- tetragonal (P42/nmc) ZrO2 with Nd on 6.25% of the cation sites and compensating vacancies on 1.56% of the O sites, clamped to the polar phase's (001) plane at 0% biaxial strain, in its own lowest orientation, one quasi-random Zr30Nd2O63 cell: PBEsol (remark: not checked against measurements) mean high-frequency relative permittivity 5.46
- monoclinic (P21/c) Hf0.5Zr0.5O2 with Ca on 6.25% of the cation sites and Ta on 12.5% of the cation sites, stress-free, one quasi-random Hf13Zr13Ta4Ca2O64 cell: r2SCAN (remark: not checked against measurements) mean high-frequency relative permittivity 4.73